Q: What does transition-state theory on r²SCAN+rVV10 give for a single Pt atom adsorbed on the Cu(111) surface at a biaxial tensile strain of 1.5% (remark: not checked against measurements; only a scale, as the barrier is under 3 kT)?
A: The hopping rate per path in the easiest direction at 25 °C is 1.9e+11 s⁻¹, the hopping rate per path in the easiest direction at 100 °C is 3e+11 s⁻¹, the hopping rate per path in the easiest direction at 250 °C is 5.2e+11 s⁻¹ and the hopping rate per path in the easiest direction at 400 °C is 6.9e+11 s⁻¹.

Q: What does transition-state theory on PBEsol give for a single Pt adatom on Pd(100) (remark: the same calculation in r2SCAN+rVV10 missed its lab check on barriers)?
A: The hopping rate per path in the easiest direction at 25 °C is 6.8e-07 s⁻¹, the hopping rate per path in the easiest direction at 100 °C is 0.0036 s⁻¹, the hopping rate per path in the easiest direction at 250 °C is 63 s⁻¹ and the hopping rate per path in the easiest direction at 400 °C is 14000 s⁻¹.

Task: estimate the transition-state theory on rev-vdW-DF2 with r²SCAN+rVV10's prefactor result for an adsorbed Co monomer on Ru(0001) with a complete H adlayer occupying the threefold fcc sites (remark: the same calculation in r2SCAN+rVV10 missed its lab check on barriers).
Answer: hopping rate per path in the easiest direction at 25 °C 650000 s⁻¹, hopping rate per path in the easiest direction at 100 °C 1.5e+07 s⁻¹, hopping rate per path in the easiest direction at 250 °C 5.3e+08 s⁻¹ and hopping rate per path in the easiest direction at 400 °C 3.9e+09 s⁻¹

Task: estimate the transition-state theory on r²SCAN+rVV10 with PBEsol's prefactor result for a P monomer on Rh(110) (remark: this method missed its lab check on barriers; the slab's magnetism may be an artefact).
Answer: hopping rate per path in the easiest direction at 25 °C 6.5e+07 s⁻¹, hopping rate per path in the easiest direction at 100 °C 5.5e+08 s⁻¹, hopping rate per path in the easiest direction at 250 °C 6.2e+09 s⁻¹ and hopping rate per path in the easiest direction at 400 °C 2.4e+10 s⁻¹